Simulation summary

[DFT (PBEsol)] La2RhAl4Ge2 (lanthanum rhodium aluminum germanide) (I4/mmm, No. 139): average DOS within approximately ±0.2 eV of the Fermi level = 0.475 states/eV per atom, polycrystalline shear modulus in the Voigt-Reuss-Hill approximation = 55.62 GPa, Young's modulus E in the Hill approximation = 137.5 GPa, second-order elastic constant C11 = 168.0 GPa, second-order elastic constant C12 = 50.43 GPa, second-order elastic constant C13 = 40.46 GPa
[rVV10] SnGe2 (Cmcm), (001) surface, 10.3 Å film, hydrogen-capped: average DOS within approximately ±0.2 eV of the Fermi level = 0.068 states/eV per atom
[HSE06 hybrid DFT] YbGa (Pm-3m), (110) surface, 12.4 Å film: average DOS within approximately ±0.2 eV of the Fermi level = 0.329 states/eV per atom
[DFT (PBEsol)] CoPt2Cu4 intermetallic (Immm, No. 71), (100)-oriented surface, 6.7 Å film: average DOS within approximately ±0.2 eV of the Fermi level = 0.846 states/eV per atom, spin polarisation near the Fermi level = -57.81 %, maximum atom-resolved spin moment = 1.929 Bohr magnetons
[WC] Ti2MnIn intermetallic (P4/mmm, No. 123), (110)-oriented surface, 6.4 Å film: average DOS within approximately ±0.2 eV of the Fermi level = 0.812 states/eV per atom
[DFT (PBEsol)] TiAgIn intermetallic, slab cut parallel to the (11-20) plane, about 9 Å thick, with Mg for the outermost Ag: average DOS within approximately ±0.2 eV of the Fermi level = 0.912 states/eV per atom, spin polarisation near the Fermi level = 2.22 %, maximum atom-resolved spin moment = 0.690 Bohr magnetons
[HSE06 hybrid DFT] Mg3La intermetallic, slab cut parallel to the (0001) plane, about 8 Å thick (remark: doubtful): average DOS within approximately ±0.2 eV of the Fermi level = 0.606 states/eV per atom
[HSE06 hybrid DFT] V3W3Mo2 intermetallic (Immm, No. 71), (100)-oriented surface, 6.1 Å film (remark: doubtful: the cells may differ in a second way, such as a distortion that only some of them made, so their differences needn't come from the stated change): average DOS within approximately ±0.2 eV of the Fermi level = 0.612 states/eV per atom